DFT-r2SCAN predicts that a (112)-oriented surface of tetragonal Ag6GeO4(SO4) [I41/amd, no. 141] (Ag-terminated, with O beneath) has a surface energy of 0.54 J/m2.
r2SCAN+rVV10 gives rhombohedral TlGdTe2(10-17) surface [R-3m, no. 166] (terminated by a half layer of Tl, with Te beneath) a surface energy of 0.43 J/m2.
DFT-r2SCAN gives the (100) surface of cotunnite-type SrH2 [Pnma] (ending in H over H and Sr) a surface energy of 0.53 J/m2.
DFT-r2SCAN gives the (01-11) surface of Y2O2(CN2) [P-3m1] (ending in O over N) a surface energy of 0.77 J/m2.